Computed values

wurtzite MgS (P63mc, #186)
functional: B3LYP
computed band gap E_g: 5.02 eV

hexagonal LiBC (P63/mmc, #194), (11-20) face, film thickness 5.5 Å
functional: DFT-LDA
computed band gap E_g: 0.77 eV

trigonal Pb3Si2GeC6 (P31m, #157)
functional: GW (G₀W₀@PBE)
computed band gap E_g: 0.97 eV

orthorhombic Nb2VSn (Ama2, #40), (010) face, film thickness 11.0 Å
functional: DFT-LDA
computed band gap E_g: 0.00 eV